CuAlTeS [Cc, no. 9] by r²SCAN → B_0 69 GPa
BiMg4Al3Cr4S16 [P2/m, no. 10] by r²SCAN → B_0 82 GPa
Sc3InS6 [C2/c] by r²SCAN → B_0 57 GPa
BaMg3Ga [I4mm, no. 107] by r²SCAN → B_0 32 GPa
Ru11TcO48 [P1, no. 1] by r2SCAN+rVV10 → B_0 17 GPa
hexagonal antiperovskite Ba3SbN [P63/mmc, no. 194] by r²SCAN → B_0 29 GPa
CsLaMgTe3 [Cmcm, no. 63] by r2SCAN+rVV10 → B_0 19 GPa
Ni8Sn [I4/mmm] by r²SCAN → B_0 197 GPa
Hg4Se3S [P3221] by r2SCAN+rVV10 → B_0 24 GPa
InAlN2 [Pmc21] by r2SCAN+rVV10 → B_0 175 GPa
CaGdPt4 [F-43m, no. 216] by r²SCAN → B_0 162 GPa
PtAuAsS2 [Cmc21, no. 36] by r²SCAN → B_0 87 GPa